* monoclinic ScHf<sub>5</sub>C<sub>6</sub>(010) slab (C2/m, #12), thickness t = 14.7 Å: HSE calculated band gap 0.00 eV